DFT results

Crystal	Case	Theory	Net spin on all the Mo atoms [electrons]	Net spin on all the O atoms [electrons]	Net spin on all the Zr atoms [electrons]
m-ZrO2	point defect Mo_Zr, q = -1, S = 3/2, approximately C1 symmetry	DD-PBE0 on HSE06 geometries	2.42	0.49	0.09